HSE gives Sn<sub>3</sub>SeTe<sub>2</sub> (space group P3m1) a mean atomic volume of 30.8 Å^3/atom.